Compound, Symmetry, Method, Result
cubic TaCo7, #225, PET-OMat-S (machine-learned potential), shear modulus (Hill average) 86.86 GPa; Young's modulus (Hill average) 224.1 GPa; elastic constant C11 237.9 GPa; elastic constant C12 147.5 GPa; elastic constant C44 134.2 GPa; Poisson's ratio (Hill average) 0.290
Ba2NiZn3Si2, P3m1, MACE-MPA-0 (machine-learned potential), shear modulus (Hill average) 25.59 GPa; Young's modulus (Hill average) 65.51 GPa; elastic constant C11 104.6 GPa; elastic constant C12 45.48 GPa; elastic constant C13 25.41 GPa; elastic constant C33 65.02 GPa